DFT results

compound & symmetry & theory & result \\
\hline
lacunar spinel GaV$_4$Se$_8$ & #216 & r2SCAN & interband absorption onset energy 0.41 eV; absorptance averaged over the solar spectrum in the opaque limit 61 %; T$_{vis}$ of a 10 nm film 32 %; ⟨ε$_2$^inter⟩ (800–2500 nm) 4.9 \\
YScCSe & #164 & r2SCAN & interband absorption onset energy 0.61 eV; absorptance averaged over the solar spectrum in the opaque limit 64 %; T$_{vis}$ of a 10 nm film 36 %; width of the hyperbolic region 0.00 eV; ⟨ε$_2$^inter⟩ (800–2500 nm) 4.2 \\
AgAuTeS3 & P21/m & r2SCAN & interband absorption onset energy 0.93 eV; absorptance averaged over the solar spectrum in the opaque limit 64 %; T$_{vis}$ of a 10 nm film 42 %; width of the hyperbolic region 0.00 eV; ⟨ε$_2$^inter⟩ (800–2500 nm) 3.4 \\
LaIrI & #164 & r2SCAN+rVV10 & interband absorption onset energy 0.70 eV; absorptance averaged over the solar spectrum in the opaque limit 61 %; T$_{vis}$ of a 10 nm film 41 %; width of the hyperbolic region 0.00 eV; ⟨ε$_2$^inter⟩ (800–2500 nm) 8.4 \\